Computed values

* t-phase ZrO2 (space group P42/nmc) with 6.25 cation% Al and 3.12 cation% W, fully relaxed, single Zr29Al2WO64 SQS: r2SCAN+rVV10 (remark: the tetragonal cell is distorted, and is tetragonal only on average) volume per cation site 33.65 Å^3
* indium-doped wurtzite AlN (33.3% of cation sites), (0001) film with εxx = εyy = -1% in the film plane, one Al32In16N48 SQS supercell, all dipoles reversed together via the layered hexagonal structure: r2SCAN+rVV10 volume per cation at the transition state 22.57 Å^3, c/a ratio at the transition state 1.577, calculated band gap (at the transition state) 2.4 eV
* wurtzite GaN with B on 8.33% of the cation sites, (0001) film at -2% biaxial strain, one quasi-random Ga44B4N48 cell, lowest unconstrained path found for polarization reversal in 48 formula units: r2SCAN+rVV10 volume per cation at the transition state 21.45 Å^3, c/a ratio at the transition state 1.724, calculated band gap (at the transition state) 2.4 eV
* tetragonal polymorph of Hf0.5Zr0.5O2 (P42/nmc) with titanium replacing 6.25% of the host cations, εxx = εyy = -3% referred to the polar phase's (111) plane, this phase's own lowest-energy orientation, one SQS realization, Hf15Zr15Ti2O64: r2SCAN+rVV10 (remark: the tetragonal cell is distorted, and is tetragonal only on average) volume per cation site 33.83 Å^3, average in-plane stress (positive = tensile, negative = compressive) 0.5 GPa
* rock salt-type GaN:Y (4.17% of cations), fully relaxed, single Ga46Y2N48 SQS: r2SCAN+rVV10 volume per cation site 19.14 Å^3
* polar orthorhombic (Pca21) Hf0.5Zr0.5O2 with La on 3.12% of the cation sites, Al on 3.12% of the cation sites and compensating vacancies on 1.56% of the O sites, stress-free, one quasi-random Hf15Zr15LaAlO63 cell, uniform polarization reversal with the polar and spacer layers swapping roles: r2SCAN+rVV10 (remark: the band's highest image may be no saddle; another path to the same state is lower) volume per cation at the transition state 35.94 Å^3, calculated band gap (at the transition state) 3.9 eV
* t-Hf0.5Zr0.5O2:Al (P42/nmc) with 6.25% Al on the cation sublattice and 1.56% charge-compensating V_O on the O sublattice, εxx = εyy = -1% referred to the polar phase's (111) plane, this phase's own lowest-energy orientation, one SQS realization, Hf15Zr15Al2O63: r2SCAN+rVV10 (remark: the tetragonal cell is distorted, and is tetragonal only on average) volume per cation site 33.19 Å^3, average in-plane stress (positive = tensile, negative = compressive) 0.7 GPa
* Ca-substituted polar orthorhombic ZrO2 with Ca on 3.12% of cation sites and 1.56% of the O sites vacant to compensate it, (111) film biaxially strained by +3%, one Zr31CaO63 SQS, P reversal in 32 f.u., lowest path found, path unconstrained: r2SCAN+rVV10 volume per cation at the transition state 34.95 Å^3, calculated band gap (at the transition state) 4.1 eV
* cation–anion codoped Pca2₁ HfO2 (Ta on 3.12% of cation sites, N on 1.56% of anion sites), zero pressure, single Hf31TaO63N SQS realization, lowest switching path found with all atoms free to move independently, 32 f.u.: r2SCAN+rVV10 volume per cation at the transition state 32.79 Å^3, calculated band gap (at the transition state) 4.1 eV
* w-Al0.67Sc0.33N:(Be,O) with Be substituting 2.08% of cations and O substituting 2.08% of anions, zero pressure, single Al31Sc16BeN47O SQS realization, lowest switching path found with all atoms free to move independently, 48 f.u.: r2SCAN+rVV10 volume per cation at the transition state 23.06 Å^3, c/a ratio at the transition state 1.498, calculated band gap (at the transition state) 3.1 eV
* Be-doped m-ZrO2 (P21/c), 3.12 cat% Be, with 1.56% compensating O vacancies, εxx = εyy = +2% referred to the polar phase's (111) plane, this phase's own lowest-energy orientation, one SQS realization, Zr31BeO63: r2SCAN+rVV10 volume per cation site 33.93 Å^3, average in-plane stress (positive = tensile, negative = compressive) -0.8 GPa
* AlN in the zinc blende structure with zinc occupying 12.5% of the cation sites and compensating vacancies at 4.17% of the nitrogen sites, fully relaxed, single Al42Zn6N46 SQS: r2SCAN+rVV10 volume per cation site 21.38 Å^3
* wurtzite AlN with Zn on 4.17% of the cation sites and V on 2.08% of the cation sites, stress-free, one quasi-random Al45Zn2VN48 cell, uniform polarization reversal through the layered hexagonal structure: r2SCAN+rVV10 volume per cation at the transition state 19.74 Å^3, c/a ratio at the transition state 1.303, calculated band gap (at the transition state) 0.8 eV
* t-ZrO2:In (P42/nmc) with 6.25% In on the cation sublattice and 1.56% charge-compensating V_O on the O sublattice, εxx = εyy = 0% referred to the polar phase's (001) plane, this phase's own lowest-energy orientation, one SQS realization, Zr30In2O63: r2SCAN+rVV10 volume per cation site 33.94 Å^3, average in-plane stress (positive = tensile, negative = compressive) 1.5 GPa
* Ga,Nb-codoped polar orthorhombic ZrO2 (Pca2₁) with 3.12% Ga and 3.12% Nb on the cation sites, cell relaxed to zero stress, single Zr30GaNbO64 SQS, all units switched together via the tetragonal structure: r2SCAN+rVV10 volume per cation at the transition state 33.91 Å^3, calculated band gap (at the transition state) 3.8 eV
* Y-doped layered hexagonal GaN (33.3% of cation sites, layers held flat), epitaxial constraint: wurtzite-phase (0001), biaxial strain -3%, single quasirandom configuration, Ga32Y16N48: r2SCAN+rVV10 volume per cation site 27.72 Å^3, axial ratio 1.788, average in-plane stress (positive = tensile, negative = compressive) -9.4 GPa
* Pca2₁ Hf0.5Zr0.5O2 with 25% Ti on the cation sites, fully relaxed, single Hf12Zr12Ti8O64 SQS: r2SCAN+rVV10 volume per cation site 32.36 Å^3, mean anion polar displacement (fluorite reference) 0.263 Å
* Mg-substituted polar orthorhombic Hf0.5Zr0.5O2 with Mg on 3.12% of cation sites and 1.56% of the O sites vacant to compensate it, (001) epitaxial film, biaxial strain of -3%, alloy modelled by one Zr16Hf15MgO63 SQS, spatially uniform switching via a tetragonal structure: r2SCAN+rVV10 volume per cation at the transition state 32.08 Å^3, calculated band gap (at the transition state) 4.4 eV
* Al,Nb-codoped polar orthorhombic HfO2 (Pca2₁) with 12.5% Al and 12.5% Nb on the cation sites, fully relaxed at zero stress, one Hf24Al4Nb4O64 special quasirandom structure, uniform switching path that exchanges the polar and spacer layers: r2SCAN+rVV10 volume per cation at the transition state 33.76 Å^3, calculated band gap (at the transition state) 3.6 eV
* t-phase HfO2 (space group P42/nmc) with 6.25 cation% La and 6.25 cation% Nb, εxx = εyy = 0% referred to the polar phase's (001) plane, this phase's own lowest-energy orientation, one SQS realization, Hf28La2Nb2O64: r2SCAN+rVV10 (remark: the tetragonal cell is distorted, and is tetragonal only on average) volume per cation site 33.88 Å^3, average in-plane stress (positive = tensile, negative = compressive) -0.4 GPa
* aluminum-doped wurtzite Ga0.75Sc0.25N (25% of cation sites), zero pressure, single Ga24Sc12Al12N48 SQS realization, lowest switching path found with all atoms free to move independently, 48 f.u.: r2SCAN+rVV10 volume per cation at the transition state 23.87 Å^3, c/a ratio at the transition state 1.577, calculated band gap (at the transition state) 3.0 eV
* polar orthorhombic (Pca21) ZrO2 with Si on 6.25% of the cation sites, stress-free, one quasi-random Zr30Si2O64 cell, uniform polarization reversal with the polar and spacer layers swapping roles: r2SCAN+rVV10 volume per cation at the transition state 33.83 Å^3, calculated band gap (at the transition state) 4.4 eV
* Sc-substituted polar orthorhombic Hf0.5Zr0.5O2 with Sc on 6.25% of cation sites and 1.56% of the O sites vacant to compensate it, (111) layer under equibiaxial strain of 0%, one Hf15Zr15Sc2O63 special quasi-random cell, domain-wall-free switching through Pbcm with oxygen displaced across the cation layers: r2SCAN+rVV10 volume per cation at the transition state 33.01 Å^3, calculated band gap (at the transition state) 3.9 eV
* t-ZrO2:Lu (P42/nmc) with 6.25% Lu on the cation sublattice and 1.56% charge-compensating V_O on the O sublattice, εxx = εyy = -2% referred to the polar phase's (001) plane, this phase's own lowest-energy orientation, one SQS realization, Zr30Lu2O63: r2SCAN+rVV10 volume per cation site 32.95 Å^3, average in-plane stress (positive = tensile, negative = compressive) -6.6 GPa